Simulation summary

Formula & Case & Functional & Remark & Activation barrier from the adsorbed reactant [eV] \\
\hline
the reaction Mo(PF2)2(PF3)* → Mo(PF2)2* + PF3* on Mo(110) & - & optB88-vdW//rev-vdW-DF2 & the same calculation in rev-vdW-DF2 missed its lab check; a ligand is bound by another atom than usual; the saddle is mainly another motion than the bond's breaking; a reactant or product has no intact minimum; further bonds break past the saddle & 0.07 \\
Zn(acac)* → Zn* + acac* on the Ru(0001) surface & acac: acetylacetonate & r2SCAN+rVV10//rev-vdW-DF2 & the same calculation in rev-vdW-DF2 missed its lab check; the saddle has no imaginary mode on a rigid slab & 0.39 \\